First-principles data

Ba6Mg7H26 (barium magnesium hydride) (#71) / r2SCAN meta-GGA / elastic shear modulus 27.4 GPa / tensile modulus 66.8 GPa / Poisson coefficient 0.22 / volumetric mass density 3.31 g cm⁻³ / modulus of hydrostatic compression 39.1 GPa / universal anisotropy index (5G_V/G_R + K_V/K_R − 6) 0.80
NiTeSe3 (#12) / HSE06 hybrid DFT / computed VBM–CBM gap 0.00 eV
Sc-Ni-Rh compound Sc5Ni4Rh (#123) / r2SCAN meta-GGA / imaginary part of the interband dielectric function at 0.5 eV 41 / imaginary part of the interband dielectric function at 0.75 eV 32 / imaginary part of the interband dielectric function at 1 eV 18 / imaginary part of the interband dielectric function at 1.25 eV 11 / imaginary part of the interband dielectric function at 1.5 eV 9.0 / imaginary part of the interband dielectric function at 2 eV 6.8
Ba-Ir-Al compound BaIrAl4 (#51) / r2SCAN meta-GGA / mean net atomic charge of Ba from Bader analysis 1.15 e / mean net atomic charge of Ir from Bader analysis -5.11 e / mean net atomic charge of Al from Bader analysis 0.99 e
HfZr12In3 (P4/mmm) / r2SCAN meta-GGA / imaginary part of the interband dielectric function at 3 eV 14 / imaginary part of the interband dielectric function at 5 eV 6.9
Pd-Zn compound Pd6Zn (#166) / r2SCAN meta-GGA / ⟨V_Bader⟩(Pd) 15.4 Å³ / ⟨V_Bader⟩(Zn) 11.3 Å³
Ni2BiS (nickel bismuth sulfide) (#122) / r2SCAN meta-GGA / magnitude of C_Q(Bi) 494 MHz / Bi NQR frequency ν_NQR (highest line) 82.3 MHz / EFG V_zz (S) -3.01 ×10²¹ V/m² / EFG asymmetry parameter η at the S site 0.00 / magnitude of C_Q(S) 5.04 MHz / S NQR frequency ν_NQR (highest line) 2.52 MHz
K2PuHfTe4 (potassium plutonium hafnium telluride) (#10) / r²SCAN+rVV10 / cell volume per atom 33.6 A^3/atom